Computed values

## stibnite antimony sulfide, Ge_S defect, 4c Wyckoff site, 3 Sb neighbors, mean distance 2.75 Å
r2SCAN+rVV10 results
minimum Ge–Sb interatomic distance in charge state -2: 2.69 Å
distance of the Ge atom from the lattice site, charge -2: 0.25 Å